Calculated properties

InSiTe$_{2}$S [C2], at 1 GPa by rVV10 -> lowest zone-centre optic mode frequency (negative when imaginary) 29.17 cm⁻¹
Hf$_{2}$SnS$_{4}$Se$_{2}$ [Cm] by r²SCAN+rVV10+SOC -> E$_{f}$ -1.3 eV per atom
Re₂SSeTe₂ [P3m1, #156] by r²SCAN+D3(BJ) (remark: doubtful) -> net magnetic moment μ 0.2 Bohr magnetons per atom
PbMoF6 [R-3] by r2SCAN meta-GGA (remark: doubtful: the cell isn't fully relaxed) -> calculated band gap E$_{g}$ 0.4 eV
Lu$_{3}$InN [Pm$\bar{3}$m], on the lattice of Sc3InN by r2SCAN meta-GGA -> dimensionless electron–phonon coupling λ$_{el}$-ph 0.205, electron mean free path (EMFP) at 300 K 12.06 nm
Zn$_{2}$LaS$_{3}$ [P$\bar{3}$m1] by HSE06 hybrid DFT (remark: without LO-TO splitting) -> highest phonon wavenumber at q = 0 (without LO–TO splitting) 300 cm⁻¹
Nb$_{2}$H [C2/m] by GGA-PBEsol -> mean atomic volume 12 Å³ per atom
Rb$_{2}$K$_{3}$AgO$_{2}$Te [Pmm2] by AM05 -> enthalpy of mixing ΔH$_{mix}$ from the P4/mmm end members Rb$_{5}$AgO$_{2}$Te and K$_{5}$AgO$_{2}$Te 3.155 meV/atom
IrRhPt10 [C2/m] by HISS -> calculated band gap E$_{g}$ 0.0 eV
lithium arsenide [Fm$\bar{3}$m] by HSE06 hybrid DFT -> calculated minimum vertical band gap 3.357 eV
CsPN$_{2}$ [Fd$\bar{3}$m] by DD-PBE0 -> calculated minimum vertical band gap 4.533 eV
LaZn2Ge2 [P-3m1] by DFT-LDA -> mean atomic volume 21 Å³ per atom
Ti$_{3}$Pt [Pm$\bar{3}$n], at 3 GPa by HSE06 hybrid DFT -> lowest zone-centre optic mode frequency (negative when imaginary) 121.8 cm⁻¹
Sc2HfIr2 [P-3m1] by GGA-PBEsol -> bulk modulus 146 GPa
GaB$_{2}$P$_{3}$ [P3m1], +1.6% biaxial strain in the (0001) plane by PET-MAD-S 1.6 (machine-learned potential) -> mean atomic volume 15 Å³ per atom
Rb$_{2}$CsNbSe$_{4}$ [I$\bar{4}$2m] by RS-DDH -> calculated band gap E$_{g}$ 4.0 eV